Computed values

Q: What does DFT (r2SCAN) give for tetragonal ordered Sr₀.₅Ca₁.₅Li (P4mm, No. 99)?
A: The volume is 38 Å³ per atom.

Task: estimate the r²SCAN+D3(BJ)-ATM result for YNbO4 (I41/amd).
Answer: hole mass (harmonic mean over directions) 1.534 m_e

Task: estimate the DFT (PBEsol) result for cubic Sn₆SiO₈ (F4̄3m, No. 216) (shear strain of +3.38% between the [110] and [001] directions) (remark: doubtful: the cells may differ in a second way, such as a distortion that only some of them made, so their differences needn't come from the stated change).
Answer: long-wavelength refractive index (mean over directions) 2.393

Q: What does PET-OMat-S (machine-learned potential) give for In2GaAlN4 (P-42m) (-3% biaxial strain in the (001) plane)?
A: The volume is 13 Å³ per atom.